Simulation summary

1. K$_4$I$_3$Cl in Cmmm: r²SCAN+rVV10 EFG tensor eigenvalue V$_{zz}$ for Cl 0.69 ×10²¹ V/m², EFG asymmetry parameter η at the Cl site 0.81, size of the Cl NMR quadrupolar coupling C$_Q$ 1.36 MHz, highest-frequency Cl NQR line 0.748 MHz
2. HfF$_4$ in P2$_1$/c: DFT (r2SCAN) EFG tensor eigenvalue V$_{zz}$ for Hf -5.64 ×10²¹ V/m², EFG asymmetry parameter η at the Hf site 0.98, size of the Hf NMR quadrupolar coupling C$_Q$ 460 MHz, highest-frequency Hf NQR line 88.3 MHz
3. Sm$_2$Cu$_2$In in P4/mbm: DFT (r2SCAN) EFG tensor eigenvalue V$_{zz}$ for Cu 5.27 ×10²¹ V/m², EFG asymmetry parameter η at the Cu site 0.45, size of the Cu NMR quadrupolar coupling C$_Q$ 28.0 MHz, highest-frequency Cu NQR line 14.5 MHz, EFG tensor eigenvalue V$_{zz}$ for In 9.65 ×10²¹ V/m², EFG asymmetry parameter η at the In site 0.00
4. Tb$_2$InGe$_2$ in P4/mbm: DFT (r2SCAN) EFG tensor eigenvalue V$_{zz}$ for In -7.88 ×10²¹ V/m², EFG asymmetry parameter η at the In site 0.00, size of the In NMR quadrupolar coupling C$_Q$ 147 MHz, highest-frequency In NQR line 24.5 MHz, EFG tensor eigenvalue V$_{zz}$ for Ge -11.4 ×10²¹ V/m², EFG asymmetry parameter η at the Ge site 0.14
5. Rb$_2$PtP$_2$ in Cmcm: r²SCAN+rVV10 EFG tensor eigenvalue V$_{zz}$ for P 4.26 ×10²¹ V/m², EFG asymmetry parameter η at the P site 0.48
6. MgAg$_2$Au$_6$ in C2/m: DFT (r2SCAN) EFG tensor eigenvalue V$_{zz}$ for Mg -0.20 ×10²¹ V/m², EFG asymmetry parameter η at the Mg site 0.70, size of the Mg NMR quadrupolar coupling C$_Q$ 0.979 MHz, highest-frequency Mg NQR line 0.272 MHz, EFG tensor eigenvalue V$_{zz}$ for Ag 3.66 ×10²¹ V/m², EFG asymmetry parameter η at the Ag site 0.14
7. perovskite SrTaO$_2$N: DFT (r2SCAN) EFG tensor eigenvalue V$_{zz}$ for N -3.08 ×10²¹ V/m², EFG asymmetry parameter η at the N site 0.00, size of the N NMR quadrupolar coupling C$_Q$ 1.52 MHz, highest-frequency N NQR line 1.14 MHz
8. La$_2$Ru$_3$Ge$_5$ in Ibam: DFT (r2SCAN) EFG tensor eigenvalue V$_{zz}$ for La 4.03 ×10²¹ V/m², EFG asymmetry parameter η at the La site 0.85, size of the La NMR quadrupolar coupling C$_Q$ 20.1 MHz, highest-frequency La NQR line 3.97 MHz
9. BiSnTe$_2$ in Cmcm: r²SCAN+rVV10 EFG tensor eigenvalue V$_{zz}$ for Bi -21.5 ×10²¹ V/m², EFG asymmetry parameter η at the Bi site 0.60, size of the Bi NMR quadrupolar coupling C$_Q$ 219 MHz, highest-frequency Bi NQR line 35.5 MHz, EFG tensor eigenvalue V$_{zz}$ for Sn -7.55 ×10²¹ V/m², EFG asymmetry parameter η at the Sn site 0.02
10. Ag2ScSn3Se6 in C2/m: DFT (r2SCAN) EFG tensor eigenvalue V$_{zz}$ for Ag -1.99 ×10²¹ V/m², EFG asymmetry parameter η at the Ag site 0.88, EFG tensor eigenvalue V$_{zz}$ for Sc 1.85 ×10²¹ V/m², EFG asymmetry parameter η at the Sc site 0.10, size of the Sc NMR quadrupolar coupling C$_Q$ 9.86 MHz, highest-frequency Sc NQR line 2.11 MHz
11. Mn$_2$Ti$_3$W(PO$_4$)$_6$ in R3: r²SCAN+U EFG tensor eigenvalue V$_{zz}$ for W 3.53 ×10²¹ V/m², EFG asymmetry parameter η at the W site 0.00
12. ZrRuGa in P-62m: DFT (r2SCAN) EFG tensor eigenvalue V$_{zz}$ for Zr 2.36 ×10²¹ V/m², EFG asymmetry parameter η at the Zr site 0.29, size of the Zr NMR quadrupolar coupling C$_Q$ 10.0 MHz, highest-frequency Zr NQR line 2.96 MHz, EFG tensor eigenvalue V$_{zz}$ for Ga 4.40 ×10²¹ V/m², EFG asymmetry parameter η at the Ga site 0.50